Simulation summary

## Cu₂ZnSnS₄ (copper zinc tin sulfide) (I4̄2m, tetragonal)
r2SCAN50 results
calculated VBM–CBM gap: 4.24 eV